Simulation summary

Cu2GeS3TeZn (Cm, monoclinic), Mo_Cu center by the study of a defect (r2SCAN, against HSE06's band edges) => defect's formation energy in mid-gap, under the growth that favours it 3.47 eV
O4SiZn2-IV, Li_Zn center by the study of a defect (r2SCAN, against HSE06's band edges, with one trapped carrier's self-interaction removed) => defect's formation energy in mid-gap, under the growth that favours it 0.91 eV
Bi10Mo3O24 (C2, monoclinic), Fe_i center by the study of a defect (r2SCAN, against HSE06's band edges) => defect's formation energy in mid-gap, under the growth that favours it 1.17 eV, interstitial's formation energy in mid-gap, from its element 0.23 eV
Ga3AlP4 (P-43m), Mg on Al's site by the study of a defect (r2SCAN, against HSE06's band edges) => defect's formation energy in mid-gap, under the growth that favours it 0.56 eV
Hf3O12Sc4 (P-1, triclinic), Bi_Hf center by the study of a defect (r2SCAN, against HSE06's band edges) => defect's formation energy in mid-gap, under the growth that favours it 0.43 eV
InGa3N4 (#8), substitutional technetium impurity at the gallium site by the study of a defect (r2SCAN, against HSE06's band edges) => defect's formation energy in mid-gap, under the growth that favours it 1.34 eV, defect's formation energy in mid-gap on its cheapest site, under the growth that favours it 1.34 eV
CdSeTe4Zn4 (Imm2, orthorhombic), Si_Se center by the study of a defect (r2SCAN+rVV10, against HSE06's band edges) => defect's formation energy in mid-gap, under the growth that favours it 2.00 eV, defect's formation energy in mid-gap on its cheapest site, under the growth that favours it 2.00 eV
Al14O33Sr12 (I-4, tetragonal), Fe_Al center by the study of a defect (r2SCAN, against HSE06's band edges) => defect's formation energy in mid-gap, under the growth that favours it 0.16 eV
GeS2 (I-42d, tetragonal), Ne_i center by the study of a defect (r2SCAN, against HSE06's band edges) => defect's formation energy in mid-gap, under the growth that favours it 1.04 eV, interstitial's formation energy in mid-gap, from its element 1.04 eV
Ba2V2O7 (P-1), Bi on V's site by the study of a defect (r2SCAN, against HSE06's band edges) => defect's formation energy in mid-gap, under the growth that favours it 3.11 eV
orthorhombic BiO4Ta, Mg_Bi center by the study of a defect (r2SCAN, against HSE06's band edges) => defect's formation energy in mid-gap, under the growth that favours it 1.03 eV
Ag3AsS4 (Pmn21), interstitial Cu by the study of a defect (r2SCAN, against HSE06's band edges) => defect's formation energy in mid-gap, under the growth that favours it 0.90 eV, interstitial's formation energy in mid-gap, from its element 0.25 eV
As3Ba3OTa (Pnma, orthorhombic), Si_As center by the study of a defect (r2SCAN+rVV10, against HSE06's band edges, with one trapped carrier's self-interaction removed) => defect's formation energy in mid-gap, under the growth that favours it 2.31 eV, defect's formation energy in mid-gap on its cheapest site, under the growth that favours it 2.30 eV
PbS3Zr (Pnma, orthorhombic), Ga_Zr center by the study of a defect (r2SCAN, against HSE06's band edges) => defect's formation energy in mid-gap, under the growth that favours it 0.98 eV
O2Zr (Pca21, orthorhombic), Na_i center by the study of a defect (r2SCAN, against HSE06's band edges, with one trapped carrier's self-interaction removed) => defect's formation energy in mid-gap, under the growth that favours it 1.91 eV, interstitial's formation energy in mid-gap, from its element 1.76 eV
Se2Zr (P-3m1, trigonal), F_i center by the study of a defect (r2SCAN+rVV10, against HSE06's band edges) => defect's formation energy in mid-gap, under the growth that favours it 1.74 eV, interstitial's formation energy in mid-gap, from its element -2.32 eV
CdS2Zn (P-4m2, tetragonal), Sn_S center by the study of a defect (r2SCAN, against HSE06's band edges) => defect's formation energy in mid-gap, under the growth that favours it 2.60 eV
F2NP (Cmc21, orthorhombic), Si_P center by the study of a defect (r2SCAN+rVV10, against HSE06's band edges, with one trapped carrier's self-interaction removed) => defect's formation energy in mid-gap, under the growth that favours it 1.94 eV
ZnInAsSe (R3m), interstitial Ni by the study of a defect (r2SCAN+rVV10, against HSE06's band edges) => defect's formation energy in mid-gap, under the growth that favours it 1.68 eV, interstitial's formation energy in mid-gap, from its element 1.47 eV
orthorhombic O5TiY2 (Pnma, orthorhombic), Al_i center by the study of a defect (r2SCAN, against HSE06's band edges, with one trapped carrier's self-interaction removed) => defect's formation energy in mid-gap, under the growth that favours it -0.93 eV, interstitial's formation energy in mid-gap, from its element -1.98 eV
Li8TaNb7O24 (R3), Ti on Ta's site by the study of a defect (r2SCAN, against HSE06's band edges) => defect's formation energy in mid-gap, under the growth that favours it 0.52 eV
Sc2GeTe4 (C2/m), Be on Sc's site by the study of a defect (r2SCAN+rVV10, against HSE06's band edges) => defect's formation energy in mid-gap, under the growth that favours it 0.47 eV
SSeSi (P21/c, monoclinic), Sb_Se center by the study of a defect (r2SCAN+rVV10, against HSE06's band edges) => defect's formation energy in mid-gap, under the growth that favours it 1.28 eV
Al2PSb (I-42d, tetragonal), N_i center by the study of a defect (r2SCAN, against HSE06's band edges) => defect's formation energy in mid-gap, under the growth that favours it 3.54 eV, interstitial's formation energy in mid-gap, from its element 0.82 eV
CdMg3Se4 (P-43m, cubic), P_Se center by the study of a defect (r2SCAN+rVV10, against HSE06's band edges) => defect's formation energy in mid-gap, under the growth that favours it 1.48 eV
As4CdIn2Si (I-42m, tetragonal), Ag_Cd center by the study of a defect (r2SCAN+rVV10, against HSE06's band edges) => defect's formation energy in mid-gap, under the growth that favours it 0.68 eV
CuGaTeSe (I212121), Pt on Cu's site by the study of a defect (r2SCAN+rVV10, against HSE06's band edges) => defect's formation energy in mid-gap, under the growth that favours it 1.98 eV
kyanite (Al2O5Si) (P-1, triclinic), F_i center by the study of a defect (r2SCAN, against HSE06's band edges) => defect's formation energy in mid-gap, under the growth that favours it 3.59 eV, interstitial's formation energy in mid-gap, from its element 0.44 eV
cadmoselite (CdSe), C_i center by the study of a defect (r2SCAN, against HSE06's band edges) => defect's formation energy in mid-gap, under the growth that favours it 5.02 eV, interstitial's formation energy in mid-gap, from its element 5.02 eV
AsMgPSi (I212121, orthorhombic), Ag_i center by the study of a defect (r2SCAN, against HSE06's band edges) => defect's formation energy in mid-gap, under the growth that favours it 1.54 eV, interstitial's formation energy in mid-gap, from its element 1.54 eV
Cu2ZnSiTe2S2 (C2), Co on Si's site by the study of a defect (r2SCAN, against HSE06's band edges) => defect's formation energy in mid-gap, under the growth that favours it 1.33 eV
AlAsCdSe (R3m, rhombohedral), Na_Cd center by the study of a defect (r2SCAN+rVV10, against HSE06's band edges, with one trapped carrier's self-interaction removed) => defect's formation energy in mid-gap, under the growth that favours it 1.05 eV